DFT results

Si, (001) surface, 5.4 Å film, hydrogen-capped / DFT (PBE) / calculated E_gap: 2.00 eV [experiment: bulk Si (Fd-3m): band gap = 1.11 eV (indirect)]
Ti₂IrPdSi₄ (Pm, monoclinic) / LAK / D(E) averaged from about 0.4 eV below to about 0.4 eV above EF: 0.491 states/eV per atom
NaCuO2 (C2/m), Mg substituting for Na, 1 in 12 / DFT (PBE) / calculated largest gap near EF: 0.399 eV / calculated ε(lowest unoccupied) − ε(highest occupied): 0.000 eV
3R-MoS₂, 2D form, 2 layers / SCAN / hole effective mass mh* harmonically averaged over directions: 0.940 m0